First-principles data

formula; space group; system; functional; result; observed
Li3PS4; Pmn21; N substituting for S (site 2 of 3), 1 in 16; PBEsol+SOC; "total spin moment per cell 0.999 μ_B; maximum spin magnetic moment on a single atom 0.379 μ_B; maximum magnitude of the site-projected orbital moment 0.004 μ_B"; -
Sr₄Mg₃Zn₂; -; (110)-oriented film, thickness ≈ 8 Å, indices referred to the ordered cell; HSE; electronic density of states near the Fermi level (within about 0.2 eV) 0.814 states/eV per atom; -
La₃Te₄; I4̄3d; neutral v_Te defect, 28-atom host supercell; SOGGA; electronic density of states near the Fermi level (within about 0.4 eV) 0.784 states/eV per atom; -
Mg₅YPt; Cmcm; -; r²SCAN; "a 4.290 Å; length of lattice vector b 10.07 Å; unit-cell edge length c 14.28 Å"; -
SrCu₂AsSb; P4/nmm; (100) facet, 4.4 Å thick layer; HSE; calculated E_gap 0.0 eV; -
IrNi₅; Amm2; (010) facet, 3.8 Å thick layer; DFT-LDA; net spin moment 0.7 μB per atom; -
Sr₂FeNiO₆; Fm3̄m; -; GGA-PBEsol; "electronic density of states near the Fermi level (within about 0.4 eV) 0.567 states/eV per atom; maximum spin magnetic moment on a single atom 2.468 μ_B"; -
hexagonal Gd2O3; P-3m1; As substituting for O (4-fold site), 1 in 18; r²SCAN; "calculated maximum gap around the Fermi energy 2.191 eV; calculated E_LUMO − E_HOMO 0.494 eV"; undoped Gd2O3 (Ia-3): band gap = 5.3 eV (approximate)
monoclinic Ba₂TiO₄; -; Cs_Ba defect (6-fold site), 1 out of 8; HSE; substitutional energy 4.8 eV; -
YSeO₃F; P2₁/c; -; HSE; calculated minimum direct energy gap 6.084 eV; -
Sc₃Cu₂In; P4/mmm; -; r²SCAN; "a 3.286 Å; unit-cell edge length c 10.47 Å; density 5.537 g/cc; nearest-neighbor distance averaged over all atoms 2.856 Å; average nearest-neighbor distance around In (CN = 14) 3.232 Å"; -
Co₃Ni₂O₈; C2/m; -; GGA-PBEsol; formation energy from the elements -1.0 eV atom⁻¹; -